Calculated properties

Calculations on the ligand-exchange pathway from AlF<sub>3</sub> + In(CH<sub>3</sub>)<sub>3</sub> to Al(CH<sub>3</sub>)F<sub>2</sub> + In(CH<sub>3</sub>)<sub>2</sub>F in the gas phase with collision-limit rate theory on ωB97M-V//ωB97X-D3(BJ) (remark: not checked against measurements; no saddle was found, and the real rate may be far lower; the pair may be trapped as a complex) yield an upper bound on log10(reaction probability per collision) at 100 °C (high-pressure limit) of -5.5, an upper bound on log10(reaction probability per collision) at 200 °C (high-pressure limit) of -4.2, an upper bound on log10(reaction probability per collision) at 300 °C (high-pressure limit) of -3.4 and an upper bound on log10(reaction probability per collision) at 400 °C (high-pressure limit) of -2.9. Calculations on a substitutional Re impurity at the Ga site in beta-Ga<sub>2</sub>O<sub>3</sub> in #12 (Ga sublattice position coordinated by 4 O atoms, mean separation 1.84 Å, total spin magnetization 0 μB (charge state +4), 1 μB (charge state +3), metastable state of the +3 defect) with DD-r²SCAN (remark: such values missed their lab check) yield a vertical emission energy for recombination of a conduction band electron with the defect in charge state +4 of 2.34 eV and a vertical photoionisation energy for electron release from charge state +3 of 5.42 eV. Calculations on MeOH adsorbed on α-quartz SiO2(10-10) with 7.6 vicinal silanols per nm² (undissociated, 0.76 molecules/nm²) with ωB97M-V//r²SCAN+rVV10 (remark: the same calculation in r2SCAN+rVV10 missed its lab check) yield an E<sub>ad</sub> (negative values indicate attraction to the surface) of -0.67 eV. With rev-vdW-DF2, we obtain for Rh_5 on hydroxylated monoclinic HfO<sub>2</sub>(-111), terminal OH density 2.3 nm⁻², bridging OH density 2.3 nm⁻² (most stable configuration found, no reaction with the surface) (remark: the same calculation in r2SCAN+rVV10 missed its lab check) an E<sub>form</sub> per atom (vs. bulk metal) of 2.15 eV and an E<sub>bind</sub> per atom, free-atom reference (positive = stable) of 3.96 eV. With harmonic transition-state theory on RPBE//rev-vdW-DF2, we obtain for the reaction Rh(acac)(cod)* → Rh(acac)* + cod* on Rh(211) precovered with 7.9 NH per nm² (1.78 nm² cell, acac: acetylacetonate, cod: 1,5-cyclooctadiene) (remark: the surface itself rearranges; the path may rise further; only an estimate, as no saddle converged; may be too fast, as any rise to the separated fragments isn't counted) a log10 of the reactive sticking coefficient at 300 °C, neglecting site blocking by the layer of -28.6. Calculations on C5H5N on a pristine TaC(100) surface (undissociated, 0.78 molecules/nm²) with r²SCAN+rVV10 (remark: this method missed its lab check) yield an E<sub>ad</sub> (negative values indicate attraction to the surface) of -1.41 eV. Calculations on interstitial H in non-crystalline Sn-Zn oxide of metal ratio Sn:Zn = 1:1 (averaged over sites) with HSE06 + transition-state theory with r²SCAN prefactors (remark: a learned potential made the glass; not checked against measurements; only 5 of 18 sites gave a value; in r2SCAN it would probably ionise first at most sites; a larger cell would probably lower r2SCAN's barrier at some sites) yield a log10(k/s⁻¹) for the lowest-barrier M–H → hydroxyl conversion at 100 °C, q = -1 of 3.4, a log10(k/s⁻¹) for the lowest-barrier M–H → hydroxyl conversion at 250 °C, q = -1 of 6.2 and a log10(k/s⁻¹) for the lowest-barrier M–H → hydroxyl conversion at 400 °C, q = -1 of 7.8. Calculations on a Ga atom (bonded to 4 O; 3.64 Å from the defect) at interstitial H (charge -1; as a hydroxyl; nearest metals Ga at 2.4 Å, Zn at 2.5 Å, Zn at 3.1 Å, Ga at 3.1 Å and Zn at 3.2 Å) in amorphous ternary oxide containing gallium and zinc in a mole ratio of 2 to 1 with r²SCAN (remark: such values missed their lab check; a learned potential made the glass; it may ionize in a larger cell; metals trap two of the electrons) yield a gallium-71 quadrupolar coupling C_Q of -16.8 MHz and a quadrupolar asymmetry parameter η<sub>Q</sub> of 0.67. Calculations on polar orthorhombic HfO<sub>2</sub> (space group 29) with cation-site Gd at 6.25% and compensating O vacancies on 1.56% of the O sublattice (uniform switching through the tetragonal structure, (111) film, ε<sub>biax</sub> = -1%, one quasirandom Hf<sub>30</sub>Gd<sub>2</sub>O<sub>63</sub> cell) with GGA-PBEsol (remark: the same calculation in r2SCAN+rVV10 missed its lab check; real films switch at far lower fields) yield an intrinsic coercive field from max. dE/dP along the path, forward switching of 13.9 MV/cm and an E<sub>c</sub>,int from the path's maximum slope, backward direction of 11.1 MV/cm. Calculations on a Cl atom (bonded to Mo; one of 2 alike) of intact adsorbed MoO2Cl2 on bare zinc-blende ZnS(110) (at a coverage of 0.82/nm²) with HSE06 ΔSCF on r²SCAN+rVV10 geometries (remark: its lab check passed, but had no case like this; less sure, as electrons probably drifted into a level that the hole pulls down) yield an E<sub>B</sub>(Cl 2p3/2) (adsorbate-free surface E<sub>vac</sub> = 0, calibrated to one experimental line) of 204.44 eV. With HSE06 on r²SCAN geometries, we obtain for a Ga atom (bonded to 4 O; 3.81 Å from the defect) at an O vacancy (charge +2; the missing O was bonded to 1 Ga and 3 Zn; nearest metals Zn at 2.5 Å, Zn at 2.7 Å, Zn at 2.8 Å, Zn at 2.9 Å and Ga at 3.0 Å) in amorphous ternary oxide containing gallium and zinc in a mole ratio of 1 to 2 (remark: such values missed their lab check; a learned potential made the glass; includes a lasting rearrangement of the glass; the sign means little, as η is near 1) a gallium-71 quadrupolar coupling C_Q of 11.5 MHz. With harmonic transition-state theory on rev-vdW-DF2, we obtain for the reaction Ni(Me-amd)2* → Ni(Me-amd)* + Me-amd* on Ni(111) (Me-amd: N,N'-dimethylacetamidinate) (remark: this method missed its lab check on barriers; the barrier may be too low, as DFT didn't follow the whole path) a log10(k<sub>f</sub>/s⁻¹) at 200 °C of 5.5, a log10(k<sub>f</sub>/s⁻¹) at 300 °C of 7.3, a log10(k<sub>f</sub>/s⁻¹) at 400 °C of 8.5, a log10 of the reverse rate constant in s⁻¹ at 300 °C, per site at unit coverages of 6.8 and a log10 of the reaction probability per incident gas molecule at 300 °C of 0.0. With G0W0@r²SCAN + r²SCAN relaxation energies, we obtain for Ce on Ba's site in tetragonal BaTiO3 in P4mm (remark: the perfect host is probably unstable at 0 K; less sure for a partly filled d or f shell; the host's gap is unsure; a doubtful quasiparticle; not converged with the cell's size; not checked against measurements) a (+/2+) charge transition level above the VBM of 1.53 eV. With r²SCAN+rVV10, we obtain for the band of the bend of CH bonded to two C and Pt (the 7th highest in wavenumber of 7 such; 2 modes per cell) at the reacting site after the step Pt(MeCp)Me3 → Pt(MeCp)Me2* + Me* on Ru(0001) with 0.25 ML of O in hcp hollows, (2×2) (cell area 1.0 nm²) (remark: not checked against measurements; the product may have lower forms) an out-of-plane IR intensity per cell of 8.1 km/mol. With binary-encounter-Bethe (BEB) theory on G0W0 levels//ωB97X-D3(BJ), we obtain for gaseous Ti(CH2Ph)Cl3 (name: (benzyl)trichlorotitanium) (remark: not checked against measurements) a Maxwellian electron-impact ionization rate coefficient at T<sub>e</sub> = 2 eV of 7.9e-16 m³/s, a Maxwellian electron-impact ionization rate coefficient at T<sub>e</sub> = 3 eV of 6.4e-15 m³/s, a Maxwellian electron-impact ionization rate coefficient at T<sub>e</sub> = 5 eV of 4.2e-14 m³/s and a Maxwellian electron-impact ionization rate coefficient at T<sub>e</sub> = 10 eV of 2.2e-13 m³/s. With r²SCAN + Landauer transport, we obtain for Ni on the Ti sublattice at the (131) twin in C54 TiSi<sub>2</sub> (solute density 2.74 per nm², axis labels chosen so that a < b < c) (remark: this method missed its lab check on pure metals' clean boundaries; may not be converged) an increase in resistance-area product over the clean boundary of 0.34 fΩ m², a specific resistance (resistance × area) of 2.28 fΩ m², a mean reflection coefficient for electrons of 58.7 % and a Landauer G/A of 0.2575 ×10¹⁵ S/m². Calculations on atomic F adsorbed on Al/Rh-terminated RhAl(110) precovered with 6.9 Al(CH<sub>3</sub>) per nm² (surface cell area 1.01 nm²) with optB88-vdW//rev-vdW-DF2 (remark: the same calculation in rev-vdW-DF2 missed its lab check on clean surfaces; the surface itself rearranges; the layer rearranges into a higher form than its reference, and a lower one may exist) yield an adsorption energy, with more negative values meaning stronger binding of -4.67 eV and an E<sub>ads</sub> − E<sub>ads</sub>(clean surface), positive if weaker of 0.09 eV. With r²SCAN+rVV10, we obtain for a neutral Sn atom on C's site in clean diamond(001)-2×1 (1.01 nm² cell) a Bader charge of the Sn atom (in the ninth atomic layer) of 1.77 e. Calculations on an O atom (bonded to 3 In; 2.82 Å from the defect) at an O vacancy (charge +2; the missing O was bonded to 4 In; nearest metals In at 2.2 Å, In at 2.6 Å, In at 2.7 Å, In at 2.8 Å and In at 3.6 Å) in amorphous In2O3 with LAK on r²SCAN geometries (remark: such values missed their lab check; a learned potential made the glass; includes a lasting rearrangement of the glass) yield a NQCC C_Q for ¹⁷O of 6.11 MHz. With optB88-vdW//rev-vdW-DF2, we obtain for Ni(tmeda)Cl2 adsorbed on Ni/Si-terminated NiSi(111) precovered with 5.2 Cl per nm² (1.54 nm² cell, tmeda: tetramethylethylenediamine) (remark: the same calculation in rev-vdW-DF2 missed its lab check on clean surfaces; the layer rearranges into a higher form than its reference, and a lower one may exist; it may split as it lands; the search may have missed a lower arrangement of the layer; it binds differently on the clean surface) an E<sub>ads</sub> − E<sub>ads</sub>(clean surface), positive if weaker of 0.94 eV. Calculations on substitutional Rh in Ge-I (most stable configuration of each charge state) with r²SCAN (remark: the spin is unsure) yield a minimum eigenvalue of the elastic dipole tensor P(q = -1), electron chemical potential at the VBM (positive for a defect that expands the host) of -7.7 eV, an intermediate principal component of the defect elastic dipole in charge state -1, Fermi energy at the valence-band maximum, positive for a defect that expands the host of -5.9 eV and a maximum eigenvalue of the elastic dipole tensor P<sub>ij</sub> for q = -1 and E<sub>F</sub> = E<sub>VBM</sub> (positive = expansive) of 8.3 eV. Calculations on the Ga-Ni pair (Ga<sub>Si</sub>–Ni<sub>i</sub>) in c-Si (μ<sub>tot</sub>(q = 0) = 1 μB, μ<sub>tot</sub>(q = -1) = 0 μB) with r²SCAN yield a configuration-coordinate difference ΔQ between the q = 0 and q = -1 equilibrium geometries of 1.88 amu^½ Å and a ΔR<sub>max</sub> between charge states 0 and -1 of 0.22 Å. With HSE06 on r²SCAN geometries, we obtain for an O atom (bonded to 2 Ga and 1 Zn; 3.59 Å from the defect) at interstitial H (charge -1; as a hydroxyl; nearest metals In at 2.3 Å, Ga at 2.5 Å, Ga at 2.6 Å, Ga at 2.7 Å and Zn at 3.0 Å) in amorphous oxide with a metal composition of In:Ga:Zn = 2:3:1 (remark: such values missed their lab check; a learned potential made the glass; metals trap two of the electrons, and in HSE06 such forms are almost never as stable as charge +1; includes a lasting rearrangement of the glass) a NQCC C_Q for ¹⁷O of 6.94 MHz. Calculations on a substitutional Hg impurity at the Zr site in baddeleyite (ZrO<sub>2</sub>) (charge -1, spin 1/2, about C1 symmetry, nucleus: O with 3 Zr at 2.15 to 2.25 Å and 1 Hg at 2.22 Å, 4.37 Å from the atom with the most spin) with HSE (remark: this charge is never the stable one) yield a ¹⁷O A<sub>iso</sub> of -26.8 MHz, an axial component of the ¹⁷O hyperfine tensor, (A∥ − A<sub>iso</sub>)/2 of -14.6 MHz, a ¹⁷O quadrupolar coupling constant C<sub>Q</sub> of -3.22 MHz, an electric field gradient asymmetry parameter of 0.11, a local spin population from Voronoi analysis of 0.086 electrons and a site-projected net spin of s character (PAW sphere) of 0.004 electrons.